First-principles data

Compound, Space group, System, Method, Work function [eV]
vulcanite (CuTe), "Pmmn, orthorhombic", "2D form, layer count 3", PBEsol+D3(BJ), 4.41
ordered HfTa0.5Nb0.5C2, "P4/mmm, tetragonal", "(110) slab, d_slab = 11.4 Å", RPBE, 3.11